Computed values

With hybrid DFT (HSE06), we obtain for AgInTeSe (No. 24) an energy relative to the composition-weighted average of AgInTe2 and AgInSe2 in their I-42d forms of 11.78 meV/atom.